Relaxed structures from a DFT study of these cases:
- an O vacancy with added 2 H near the interface of HfO2/SiO2 on Si0.75Ge0.25(001) strained to Si
- an O vacancy near the interface of HfO2/SiO2 on Si0.75Ge0.25(001) strained to Si

They can include metastable forms and reference structures, such as a clean host or a free molecule. Learned potentials proposed many of the starting structures, and made any amorphous part.

A periodic cell (Ge22H5Hf33O130Si100, net moment 1 μB), relaxed in r2SCAN:
290
Lattice="10.8885 0 0 0 10.8885 0 1.0626 -0.3853 38.1647" pbc="T T T"
O 2.826 2.788 0.078
O 8.293 8.158 0.127
Si 4.038 3.879 0.215
Si 9.466 9.286 0.198
Si 1.583 1.764 0.322
Si 1.989 7.076 0.289
Si 4.056 9.411 0.287
Si 7.194 6.996 0.398
Si 7.491 1.816 0.484
Si 9.129 3.588 0.485
Ge 2.812 0.078 1.549
Si 0.23 8.153 1.5
Si 8.502 0.068 1.638
Si 5.663 2.789 1.605
Si 3.058 5.524 1.637
Ge 5.574 8.195 1.632
Ge 8.291 5.408 1.734
Ge 0.053 2.768 1.763
Si 4.277 1.399 2.944
Ge 1.54 4.231 2.998
Si 9.791 6.811 2.967
Si 1.501 9.542 2.974
Ge 7.002 9.633 2.974
Si 6.898 4.111 3.133
Si 4.316 6.826 3.115
Si 9.747 1.315 3.181
Si 5.594 0.063 4.381
Si 8.323 2.738 4.435
Ge 2.913 2.759 4.366
Si 0.183 5.528 4.441
Si 2.891 8.222 4.377
Ge 8.384 8.18 4.356
Si 0.239 -0.025 4.477
Si 5.633 5.491 4.517
Si 1.566 1.39 5.814
Si 6.95 1.394 5.766
Si 4.241 4.128 5.794
Si 9.711 4.122 5.79
Si 1.543 6.878 5.766
Si 7.019 6.852 5.833
Si 9.72 9.542 5.785
Si 4.262 9.573 5.779
Ge 8.335 0.032 7.145
Si 2.941 0.066 7.184
Ge 5.581 2.738 7.167
Si 11.073 2.756 7.17
Ge 2.889 5.507 7.168
Si 8.386 5.499 7.188
Si 5.632 8.218 7.175
Ge 11.046 8.173 7.189
Si 9.712 1.395 8.543
Si 4.255 1.396 8.618
Si 1.525 4.131 8.552
Ge 6.973 4.143 8.559
Si 4.287 6.849 8.561
Si 9.696 6.829 8.623
Ge 1.541 9.597 8.568
Si 6.981 9.568 8.566
Si 11.008 0.035 9.944
Si 2.896 2.816 9.937
Si 5.662 0.046 9.953
Ge 8.333 2.72 9.97
Si 5.599 5.494 9.958
Si 11.085 5.471 9.955
Ge 2.932 8.202 9.983
Si 8.332 8.234 9.959
Si 1.496 1.431 11.201
Si 9.706 4.126 11.286
Si 6.95 6.875 11.284
Si 4.338 9.592 11.32
Si 6.974 1.355 11.42
Si 4.268 4.142 11.374
Si 1.527 6.832 11.357
Si 9.661 9.589 11.394
Ge 2.931 0.144 12.552
Ge 10.981 2.676 12.645
Ge 8.351 5.531 12.63
Si 2.933 5.552 12.738
Si 11.061 8.215 12.713
Si 5.624 2.748 12.76
Ge 5.639 8.203 12.777
Si 8.303 0.015 12.868
Ge 1.527 4.095 13.944
Si 1.601 9.636 13.913
Si 7.008 4.16 14.039
Si 4.261 1.373 14.126
Si 9.7 6.869 14.098
Si 9.664 1.373 14.227
Si 4.194 6.925 14.227
Ge 6.989 9.526 14.386
Si 2.615 2.537 15.304
Si 10.883 5.254 15.276
Si 0.503 0.213 15.356
Si 8.585 3.103 15.439
Si 5.848 5.707 15.364
Si 3.213 8.795 15.392
Si 5.016 10.439 15.437
Si 8.192 7.816 15.661
O 1.549 1.394 15.789
O 9.767 4.173 15.871
O 6.979 6.749 15.98
H 0.766 5.89 16.365
O 3.029 3.321 16.656
O 5.23 4.964 16.667
H 5.262 -0.03 16.848
O 7.819 2.637 16.807
O 11.155 10.275 16.757
O 2.432 8.668 16.861
O 8.872 8.047 17.15
Si 1.262 9.417 17.732
Si 2.633 3.458 18.213
O 10.072 5.925 18.206
O 1.093 4.009 18.329
Si 5.272 4.933 18.281
H 6.181 6.905 18.337
Si 7.766 2.967 18.401
Si 9.79 7.509 18.39
O 11.19 8.317 18.444
O 6.58 4.053 18.706
O 9.273 3.482 18.783
O 3.821 4.418 18.817
O 5.489 6.466 18.848
O 1.998 10.349 18.83
O 2.798 2.007 18.885
Si 10.536 4.524 18.901
O 7.342 1.614 19.176
Si 2.154 0.803 19.748
O 8.96 7.699 19.801
O 0.654 1.32 20.107
O 6.75 10.015 20.111
O 9.19 0.317 20.437
Si 7.567 0.533 20.366
O 10.752 4.809 20.465
O 3.002 0.536 21.082
Si 10.417 1.027 21.2
Si 9.196 7.914 21.392
Hf 6.022 8.655 21.364
O 5.164 4.048 21.535
O 7.87 4.188 21.53
O 6.48 6.479 21.639
O 10.346 8.897 21.738
O 7.196 1.1 21.819
O 3.16 5.688 21.768
Si 6.492 4.877 21.905
O 4.173 8.12 21.967
O 10.091 2.387 22.09
Hf 9.808 4.423 22.086
O 7.85 8.477 22.24
O 2.736 3.068 22.305
Si 3.755 4.289 22.292
O 9.317 6.521 22.265
O 1.544 7.667 22.263
O 10.978 0.207 22.488
Si 2.997 7.128 22.474
O 5.527 10.095 22.683
Hf 3.164 1.036 23.024
Hf 0.702 9.19 23.266
O 11.318 4.754 23.409
O 2.597 9.888 23.404
O 5.051 1.867 23.6
O 6.472 4.945 23.619
Hf 7.679 6.768 23.634
Hf 6.653 0.722 23.673
O 1.526 1.714 23.937
O 3.841 4.539 23.945
Hf 10.428 1.459 24.135
O 3.361 7.144 24.148
O 8.423 1.965 24.161
O 8.831 4.932 24.229
O 5.881 7.553 24.182
Hf 4.441 9.143 24.215
Hf 1.887 3.674 24.434
O 11.537 7.76 24.803
O 10.617 10.511 24.897
Hf 10.511 5.977 24.969
O 8.863 7.557 24.997
O 3.718 0.296 25.118
Hf 7.532 3.538 25.145
Hf 5.016 5.855 25.06
O 6.186 10.059 25.06
O 10.978 3.018 25.465
O 6.587 1.589 25.682
Hf 4.503 2.175 25.693
O 1.437 5.428 25.707
O 5.621 3.985 25.887
O 3.722 8.754 26.141
O 2.698 2.972 26.199
Hf 2.2 7.297 26.163
O 6.817 6.161 26.272
O 3.856 6.012 26.629
O 8.565 9.784 26.717
O 9.821 5.973 26.817
Hf 6.731 -0.262 26.915
O 1.433 0.726 26.988
O 7.989 3.688 27.03
Hf 8.318 7.617 26.972
O 1.278 9.069 27.019
Hf 10.506 10.368 26.956
Hf 3.024 10.464 27.011
O 9.915 1.4 27.213
O 4.688 0.826 27.444
Hf 0.925 2.668 27.363
O 6.502 8.723 27.68
Hf 6.531 4.91 27.965
O 2.024 6.898 28.23
O 9.971 7.953 28.18
O 7.242 1.109 28.349
O 10.353 3.88 28.385
Hf 8.856 2.446 28.528
O 4.915 3.666 28.48
O 2.188 3.803 28.54
Hf 3.403 5.426 28.64
O 7.997 6.173 28.66
Hf 9.937 5.82 28.919
O 5.26 6.349 28.951
O 2.764 9.717 28.989
O 10.632 10.302 29.04
Hf 0.864 8.486 29.123
Hf 5.571 1.895 29.277
O 0.923 1.833 29.502
O 7.28 3.477 29.518
Hf 5.772 8.287 29.521
O 5.406 10.43 29.748
O 3.733 1.493 30.016
O 11.086 6.904 30.249
O 9.265 1.866 30.425
Hf 2.35 2.938 30.376
O 3.01 5.082 30.546
O 7.386 8.182 30.508
Hf 3.621 10.336 30.634
Hf 10.898 0.46 30.738
O 9.509 4.67 30.894
O 4.395 8.435 31.013
O 0.935 9.339 31.037
O 5.823 2.519 31.347
Hf 7.9 3.23 31.518
O 1.951 0.852 31.741
O 1.04 3.711 31.776
Si 10.554 4.506 32.107
Si 7.706 8.392 32.077
O 7.068 4.915 32.218
O 3.467 3.337 32.257
O 9.17 7.837 32.343
Hf 11.163 7.858 32.293
O 9.865 0.08 32.425
O 2.387 7.195 32.4
O 7.448 9.939 32.448
Si 4.831 2.584 32.649
Hf 2.509 5.171 32.603
O 7.776 1.695 32.758
O 11.217 5.809 32.782
O 3.216 9.821 32.825
O 6.495 7.577 32.894
O 4.285 1.088 33.013
Si 8.387 0.238 33.059
Si 2.764 0.461 33.121
O 4.72 5.928 33.09
Hf 4.052 7.936 33.093
O 9.752 3.571 33.201
Si 6.369 5.924 33.233
O 5.442 3.303 33.983
O 11.192 8.714 34.08
O 1.941 0.768 34.442
O 2.436 5.185 34.566
O 7.181 5.828 34.647
O 8.242 0.057 34.684
Si 9.973 3.421 34.861
O 3.412 7.599 34.953
O 11.501 2.868 35.194
O 8.781 2.492 35.4
O 9.631 4.9 35.407
O 9.256 7.457 35.387
O 3.483 2.536 35.467
Si 5.108 2.793 35.515
Si 10.752 8.13 35.512
Si 1.954 1.949 35.565
Si 8.484 6.048 35.605
Si 2.437 6.439 35.585
Si 7.795 1.229 35.701
O 6.184 1.56 35.66
O 11.818 6.969 35.871
O 5.435 3.788 36.77
O 10.806 9.204 36.764
O 1.853 1.265 37.032
O 2.847 5.871 37.058
O 7.868 5.979 37.107
O 8.119 0.767 37.206
H 5.774 9.602 37.248
H 10.694 3.636 37.332
O 4.002 7.933 37.972

A periodic cell (Ge22H5Hf33O130Si100, net moment 1 μB), relaxed in r2SCAN:
290
Lattice="10.8885 0 0 0 10.8885 0 1.0626 -0.3853 38.1647" pbc="T T T"
O 2.839 2.761 0.093
O 8.306 8.132 0.144
Si 4.045 3.86 0.222
Si 9.475 9.263 0.205
Si 1.59 1.744 0.327
Si 1.995 7.047 0.283
Si 4.066 9.382 0.276
Si 7.204 6.971 0.404
Si 7.502 1.796 0.476
Si 9.142 3.567 0.481
Ge 2.824 0.05 1.538
Si 0.243 8.127 1.497
Si 8.512 0.048 1.633
Si 5.676 2.768 1.601
Si 3.066 5.502 1.637
Ge 5.583 8.173 1.627
Ge 8.302 5.381 1.735
Ge 0.062 2.748 1.765
Si 4.292 1.37 2.932
Ge 1.552 4.207 2.994
Si 9.806 6.784 2.961
Si 1.517 9.515 2.965
Ge 7.014 9.609 2.964
Si 6.911 4.083 3.131
Si 4.33 6.802 3.108
Si 9.761 1.289 3.174
Ge 8.397 8.155 4.342
Si 5.608 0.036 4.369
Ge 2.928 2.731 4.351
Si 8.34 2.708 4.426
Si 0.198 5.502 4.433
Si 2.906 8.195 4.367
Si 5.646 5.466 4.51
Si 0.254 10.837 4.465
Si 1.584 1.363 5.798
Si 6.969 1.362 5.751
Si 4.253 4.1 5.78
Si 9.729 4.091 5.777
Si 1.561 6.849 5.753
Si 7.036 6.826 5.818
Si 4.28 9.544 5.764
Si 9.736 9.514 5.77
Ge 8.351 -0.001 7.132
Ge 5.605 2.712 7.142
Si 2.96 0.038 7.162
Si 0.204 2.727 7.154
Ge 2.901 5.477 7.157
Si 8.404 5.469 7.168
Ge 11.063 8.144 7.168
Si 5.651 8.19 7.16
Si 9.73 1.366 8.522
Si 1.537 4.101 8.543
Ge 6.992 4.116 8.537
Si 4.309 6.816 8.541
Ge 1.562 9.565 8.54
Si 4.285 1.367 8.585
Si 9.717 6.795 8.597
Si 7.002 9.532 8.556
Si 5.684 0.023 9.93
Si 11.03 0 9.91
Ge 8.351 2.695 9.945
Si 2.937 2.789 9.898
Si 11.09 5.443 9.946
Si 5.623 5.464 9.94
Si 8.354 8.182 9.939
Ge 2.954 8.171 9.953
Si 1.542 1.395 11.136
Si 9.699 4.105 11.28
Si 1.553 6.802 11.327
Si 6.975 6.827 11.28
Si 4.364 9.558 11.285
Si 6.994 1.338 11.393
Si 4.297 4.11 11.353
Si 9.688 9.541 11.351
Ge 2.951 0.104 12.507
Ge 11.046 2.655 12.557
Si 2.964 5.525 12.706
Ge 8.33 5.475 12.677
Ge 5.673 8.184 12.745
Si 11.087 8.177 12.682
Si 8.329 -0.027 12.799
Si 5.647 2.724 12.754
Ge 1.551 4.069 13.901
Si 1.638 9.593 13.873
Si 4.279 1.327 14.079
Si 9.755 1.313 14.079
Si 6.983 4.096 14.137
Si 9.73 6.841 14.075
Si 4.224 6.906 14.186
Ge 7.022 9.518 14.345
Si 2.633 2.495 15.24
Si 10.899 5.208 15.243
Si 0.538 0.169 15.304
Si 8.69 2.967 15.327
Si 5.845 5.748 15.418
Si 3.25 8.767 15.353
Si 5.047 10.413 15.403
Si 8.239 7.829 15.618
O 1.56 1.37 15.754
O 9.796 4.097 15.81
O 7.043 6.748 15.916
H 0.768 5.829 16.349
O 3.073 3.288 16.596
O 8.108 2.215 16.66
O 11.174 10.224 16.699
H 5.286 -0.046 16.812
O 2.469 8.638 16.821
O 5.149 5.359 16.866
O 8.884 8.069 17.114
Si 1.265 9.347 17.677
Si 2.542 3.354 18.126
Si 7.861 2.66 18.193
O 6.45 3.494 18.173
O 1.037 3.978 18.204
Si 5.253 4.54 18.224
O 9.978 5.892 18.16
Si 9.776 7.492 18.354
O 11.219 8.214 18.357
O 9.213 3.442 18.653
O 2.624 1.889 18.751
O 3.795 4.2 18.808
Si 10.477 4.481 18.816
O 1.935 10.254 18.828
O 7.477 1.415 19.11
H 6.387 6.369 19.099
O 5.924 5.585 19.43
Si 2.02 0.733 19.7
O 8.975 7.756 19.763
O 11.397 1.232 20.054
O 6.61 10.084 20.259
O 10.734 4.726 20.372
Si 7.489 0.556 20.48
O 9.075 0.256 20.708
O 2.901 0.559 21.023
Si 6.429 5.163 21.112
O 7.852 4.474 21.186
Si 10.369 1.024 21.266
Si 9.211 8.017 21.363
O 5.239 4.161 21.517
O 6.441 6.692 21.586
O 4.11 8.209 21.736
Hf 5.946 8.894 21.675
O 10.413 8.951 21.691
O 7 1.313 21.806
O 3.243 5.772 21.769
Hf 9.765 4.467 22.024
O 10.048 2.425 22.09
O 9.329 6.584 22.181
O 7.905 8.588 22.231
O 2.841 3.135 22.288
Si 3.841 4.379 22.316
O 1.554 7.691 22.311
O 11.047 0.268 22.527
Si 3.044 7.229 22.452
O 5.193 10.422 22.8
Hf 3.187 0.997 22.94
O 11.329 4.803 23.309
Hf 0.702 9.214 23.291
Hf 7.645 6.749 23.493
O 2.585 9.94 23.486
Hf 6.593 1.028 23.746
O 6.473 5.126 23.839
O 1.642 1.79 23.924
O 4.766 1.984 23.866
O 3.823 4.653 23.957
O 8.875 4.883 24.049
O 5.9 7.764 24.032
O 3.421 7.286 24.13
Hf 10.486 1.502 24.177
O 8.497 1.893 24.25
Hf 1.886 3.795 24.35
Hf 4.43 9.324 24.442
O 11.489 7.795 24.824
Hf 10.456 5.998 24.921
O 10.698 10.554 24.922
Hf 7.471 3.611 25.026
O 8.793 7.471 24.957
Hf 5.046 5.985 25.051
O 6.237 10.201 25.062
O 3.716 0.287 25.334
O 11.027 3.085 25.428
O 1.409 5.467 25.637
O 6.579 1.661 25.841
Hf 4.572 2.22 25.976
O 5.589 4.073 25.954
O 2.724 3.017 26.089
Hf 2.169 7.305 26.178
O 3.73 8.738 26.285
O 6.698 6.318 26.389
O 3.786 6.015 26.615
O 8.621 9.751 26.692
O 9.801 5.975 26.778
Hf 6.837 -0.236 26.93
O 7.947 3.705 27.022
Hf 8.304 7.593 26.954
Hf 10.529 10.407 26.969
O 1.463 0.767 27.053
O 1.279 9.095 27.063
Hf 3.017 10.458 27.15
O 9.933 1.442 27.182
Hf 0.937 2.707 27.33
O 4.71 0.827 27.581
O 6.517 8.792 27.725
Hf 6.507 4.88 27.919
O 1.962 6.878 28.231
O 9.964 7.915 28.209
O 7.296 1.072 28.42
O 4.925 3.555 28.412
O 10.378 3.902 28.363
Hf 8.842 2.495 28.493
O 2.24 3.767 28.497
Hf 3.378 5.447 28.616
O 7.993 6.153 28.648
Hf 9.926 5.832 28.92
O 5.218 6.337 28.969
O 10.61 10.311 29.045
O 2.748 9.685 29.095
Hf 0.824 8.486 29.162
Hf 5.607 1.85 29.346
O 0.92 1.849 29.516
O 7.263 3.463 29.54
Hf 5.769 8.268 29.536
O 5.427 10.434 29.84
O 3.738 1.484 30.068
O 11.073 6.895 30.282
O 9.267 1.894 30.415
Hf 2.356 2.935 30.368
O 2.979 5.066 30.528
O 7.374 8.134 30.536
Hf 10.875 0.484 30.742
Hf 3.647 10.337 30.706
O 9.507 4.671 30.895
O 4.416 8.424 31.055
O 11.745 9.338 31.067
O 5.818 2.522 31.384
Hf 7.903 3.231 31.519
O 1.931 0.836 31.767
O 1.037 3.702 31.775
Si 10.553 4.496 32.105
Si 7.692 8.379 32.099
O 7.074 4.918 32.234
O 3.457 3.339 32.268
Hf 11.141 7.846 32.311
O 9.855 0.101 32.438
O 2.379 7.191 32.409
O 9.152 7.824 32.385
O 7.443 9.934 32.442
Hf 2.494 5.166 32.594
Si 4.813 2.582 32.67
O 7.764 1.694 32.765
O 11.211 5.793 32.796
O 6.485 7.576 32.934
O 3.209 9.812 32.861
O 4.261 1.085 33.032
Si 8.373 0.238 33.059
Si 2.74 0.452 33.145
O 4.715 5.916 33.099
Hf 4.048 7.92 33.11
O 9.752 3.557 33.202
Si 6.364 5.917 33.248
O 5.427 3.298 34.004
O 11.191 8.703 34.102
O 1.925 0.753 34.472
O 2.425 5.165 34.563
O 8.22 0.045 34.684
O 7.17 5.814 34.667
Si 9.966 3.408 34.858
O 3.403 7.578 34.974
O 11.492 2.858 35.209
O 8.775 2.479 35.405
O 9.626 4.884 35.412
O 9.251 7.442 35.41
O 3.473 2.526 35.491
Si 5.098 2.783 35.529
Si 10.751 8.11 35.525
Si 1.943 1.942 35.581
Si 8.479 6.031 35.612
Si 2.428 6.413 35.587
Si 7.786 1.218 35.701
O 6.175 1.551 35.68
O 11.811 6.945 35.89
O 5.431 3.78 36.783
O 10.809 9.187 36.776
O 1.845 1.257 37.05
O 2.841 5.838 37.061
O 7.871 5.953 37.12
O 8.12 0.748 37.205
H 5.785 9.57 37.237
H 10.711 3.627 37.335
O 4.013 7.9 37.969

A periodic cell (Ge22H5Hf33O130Si100, charge -1), relaxed in r2SCAN:
290
Lattice="10.8885 0 0 0 10.8885 0 1.0626 -0.3853 38.1647" pbc="T T T"
O 2.861 2.762 0.091
O 8.331 8.133 0.137
Si 4.062 3.866 0.219
Si 9.491 9.274 0.191
Si 1.607 1.75 0.328
Si 2.016 7.061 0.281
Si 4.095 9.39 0.28
Si 7.219 6.982 0.401
Si 7.518 1.804 0.479
Si 9.164 3.572 0.484
Ge 2.848 0.057 1.538
Si 0.266 8.144 1.49
Si 8.535 0.055 1.629
Si 5.698 2.78 1.605
Si 3.087 5.51 1.632
Ge 5.611 8.184 1.636
Ge 8.323 5.39 1.73
Ge 0.086 2.756 1.769
Si 4.321 1.374 2.933
Ge 1.583 4.211 2.997
Si 9.835 6.79 2.954
Si 1.545 9.519 2.967
Ge 7.048 9.615 2.97
Si 6.941 4.09 3.134
Si 4.357 6.803 3.108
Si 9.789 1.29 3.173
Ge 8.434 8.159 4.345
Si 5.641 0.043 4.372
Ge 2.962 2.735 4.355
Si 8.372 2.711 4.427
Si 0.229 5.509 4.431
Si 2.938 8.198 4.369
Si 5.677 5.471 4.512
Si 0.286 10.841 4.466
Si 1.621 1.363 5.8
Si 7.007 1.364 5.755
Si 4.291 4.1 5.785
Si 9.766 4.093 5.777
Si 1.597 6.85 5.756
Si 7.074 6.827 5.821
Si 4.317 9.545 5.766
Si 9.775 9.515 5.774
Ge 8.39 -0.002 7.136
Ge 5.647 2.715 7.148
Si 3 0.039 7.165
Si 0.244 2.729 7.156
Ge 2.939 5.477 7.161
Si 8.444 5.469 7.171
Ge 0.216 8.145 7.173
Si 5.692 8.191 7.163
Si 9.776 1.364 8.524
Si 1.581 4.097 8.549
Ge 7.039 4.113 8.546
Si 4.356 6.811 8.543
Ge 1.611 9.56 8.546
Si 4.332 1.363 8.587
Si 9.762 6.792 8.601
Si 7.047 9.527 8.563
Si 5.732 0.02 9.935
Si 11.077 -0.002 9.912
Si 2.99 2.787 9.902
Si 5.672 5.463 9.948
Si 8.4 8.174 9.948
Ge 8.403 2.691 9.952
Si 11.135 5.439 9.951
Ge 3.008 8.165 9.957
Si 1.597 1.389 11.134
Si 9.747 4.102 11.292
Si 1.608 6.793 11.328
Si 7.029 6.815 11.298
Si 4.423 9.547 11.293
Si 7.048 1.332 11.399
Si 4.352 4.104 11.362
Si 9.739 9.536 11.353
Ge 3.002 0.091 12.504
Ge 11.113 2.658 12.555
Si 3.021 5.521 12.714
Ge 8.372 5.452 12.706
Si 11.142 8.168 12.676
Si 8.384 -0.035 12.806
Si 5.708 2.72 12.764
Ge 5.737 8.182 12.764
Ge 1.618 4.059 13.912
Si 1.694 9.578 13.872
Si 4.339 1.307 14.067
Si 9.824 1.311 14.063
Si 9.802 6.823 14.068
Si 7.028 4.074 14.184
Si 4.289 6.895 14.195
Ge 7.103 9.504 14.375
Si 2.709 2.48 15.242
Si 0.597 0.161 15.297
Si 8.77 2.944 15.341
Si 10.973 5.204 15.258
Si 3.306 8.755 15.355
Si 5.107 10.4 15.402
Si 5.892 5.742 15.467
Si 8.341 7.794 15.645
O 1.63 1.352 15.727
O 9.844 4.111 15.787
O 7.126 6.734 15.869
H 0.844 5.855 16.339
O 3.171 3.251 16.582
O 8.285 2.136 16.673
O 11.237 10.231 16.697
H 5.331 -0.042 16.807
O 2.518 8.636 16.816
O 5.181 5.425 16.895
O 9.011 7.973 17.13
Si 1.337 9.373 17.687
O 6.545 3.508 17.933
Si 2.617 3.387 18.113
O 1.105 3.979 18.103
Si 7.938 2.692 18.164
Si 5.386 4.592 18.265
O 10.288 5.903 18.251
Si 9.9 7.46 18.409
O 11.288 8.292 18.424
O 9.301 3.428 18.671
O 2.698 1.923 18.773
O 3.887 4.202 18.772
O 2.057 10.287 18.803
Si 10.601 4.451 18.982
O 7.459 1.504 19.131
O 6.076 5.435 19.462
Si 2.071 0.766 19.685
O 9.068 7.756 19.794
O 11.421 1.194 19.995
O 6.638 10.058 20.132
H 9.337 5.281 20.155
Si 7.511 0.529 20.414
O 11.241 4.209 20.453
O 9.1 0.225 20.609
O 2.907 0.58 21.049
Si 6.331 5.124 21.031
Si 10.371 1.024 21.189
Si 9.196 7.973 21.4
Hf 5.958 8.776 21.458
O 5.164 4.116 21.567
O 7.701 4.527 21.611
O 6.252 6.632 21.655
O 7.03 1.198 21.795
Hf 9.782 4.5 21.762
O 3.179 5.764 21.817
O 10.295 9.002 21.798
O 9.95 2.385 22.035
O 4.092 8.237 22.036
O 7.809 8.484 22.17
O 2.757 3.143 22.346
Si 3.793 4.364 22.347
O 9.38 6.58 22.277
O 1.493 7.722 22.29
O 11.08 0.31 22.47
Si 2.951 7.194 22.519
O 5.39 10.24 22.73
Hf 3.071 1.043 22.965
O 11.245 4.84 23.277
Hf 0.658 9.262 23.291
Hf 7.543 6.509 23.403
O 2.562 9.953 23.458
Hf 6.521 0.847 23.682
O 4.841 1.95 23.728
O 1.536 1.822 23.936
O 3.772 4.604 24.006
O 6.382 4.957 24.004
Hf 10.37 1.575 24.057
O 8.34 1.954 24.172
O 8.799 4.85 24.173
O 3.279 7.208 24.195
O 5.833 7.57 24.168
Hf 1.769 3.847 24.32
Hf 4.414 9.163 24.266
Hf 10.36 6.045 24.828
O 11.398 7.856 24.811
O 8.628 7.421 24.892
O 10.572 10.636 24.866
O 6.16 10.137 25.049
Hf 4.986 5.924 25.14
O 3.656 0.357 25.223
Hf 7.465 3.599 25.159
O 10.924 3.081 25.406
O 1.303 5.495 25.61
O 6.509 1.66 25.704
Hf 4.48 2.214 25.869
O 2.654 3.031 26.063
O 5.532 4.013 26.129
Hf 2.087 7.323 26.147
O 3.661 8.774 26.171
O 6.623 6.286 26.495
O 8.556 9.768 26.649
O 3.688 6.027 26.659
O 9.733 6.021 26.736
Hf 6.782 -0.236 26.895
Hf 8.243 7.574 26.881
Hf 10.472 10.433 26.913
O 1.402 0.784 27.008
O 1.226 9.133 27.011
Hf 2.973 10.483 27.04
O 7.935 3.755 27.07
O 9.871 1.457 27.197
Hf 0.881 2.726 27.285
O 4.621 0.918 27.519
O 6.439 8.835 27.709
Hf 6.447 4.913 28.041
O 1.869 6.906 28.216
O 9.916 7.955 28.16
O 7.212 1.133 28.348
O 10.334 3.922 28.347
Hf 8.821 2.506 28.523
O 2.174 3.806 28.473
Hf 3.317 5.486 28.635
O 4.836 3.683 28.651
O 7.972 6.164 28.695
Hf 9.903 5.873 28.865
O 5.161 6.403 29.001
O 2.721 9.713 29.01
O 10.567 10.343 29.018
Hf 11.66 8.521 29.111
Hf 5.54 1.879 29.35
O 0.879 1.874 29.514
Hf 5.723 8.333 29.529
O 7.24 3.465 29.563
O 5.351 10.483 29.816
O 3.677 1.502 30.067
Hf 2.318 2.979 30.339
O 11.001 6.951 30.264
O 9.224 1.877 30.426
O 2.847 5.13 30.534
O 7.337 8.21 30.521
Hf 10.85 0.495 30.722
Hf 3.544 10.354 30.662
O 9.489 4.65 30.902
O 4.36 8.467 31.044
O 0.883 9.364 31.03
O 5.813 2.487 31.399
Hf 7.883 3.237 31.535
O 1.899 0.848 31.768
O 1.021 3.685 31.808
Si 10.537 4.495 32.107
Si 7.667 8.413 32.086
O 3.471 3.391 32.219
O 7.039 4.926 32.233
Hf 11.12 7.866 32.269
O 9.843 0.089 32.428
O 2.35 7.214 32.415
O 9.128 7.858 32.365
O 7.415 9.96 32.466
Hf 2.468 5.184 32.597
Si 4.792 2.6 32.666
O 7.776 1.714 32.801
O 11.191 5.812 32.768
O 6.464 7.595 32.911
O 3.178 9.836 32.862
Si 8.373 0.249 33.07
Si 2.708 0.472 33.145
O 4.214 1.128 33.065
O 4.692 5.944 33.097
Hf 4.017 7.951 33.096
O 9.739 3.578 33.225
Si 6.341 5.941 33.24
O 5.409 3.317 34.001
O 11.175 8.707 34.079
O 1.894 0.775 34.475
O 2.404 5.184 34.571
O 8.238 0.057 34.699
O 7.158 5.843 34.657
Si 9.958 3.43 34.876
O 3.387 7.604 34.97
O 11.485 2.882 35.23
O 8.772 2.5 35.431
O 9.613 4.907 35.427
O 9.238 7.465 35.403
O 3.465 2.542 35.499
Si 5.093 2.794 35.524
Si 10.742 8.128 35.508
Si 1.934 1.958 35.589
Si 8.465 6.056 35.608
Si 2.417 6.437 35.585
Si 7.786 1.232 35.707
O 6.173 1.562 35.67
O 11.799 6.966 35.892
O 5.438 3.788 36.778
O 10.806 9.207 36.761
O 1.851 1.266 37.056
O 2.841 5.863 37.057
O 7.858 5.982 37.117
O 8.111 0.76 37.214
H 5.816 9.577 37.242
H 10.735 3.634 37.34
O 4.048 7.904 37.968
